Simulation summary

BaScBi2 in C2/m; r2SCAN+rVV10; resistivity–mean free path product along the worst axis 273 ×10⁻¹⁶ Ω m²
LaY2Pt2 in P4/mbm; r2SCAN meta-GGA; resistivity–mean free path product along the worst axis 18.0 ×10⁻¹⁶ Ω m²